HSE gives Y3PdAg2 [#123] (at 1 GPa) a volume of 23 Å³ per atom.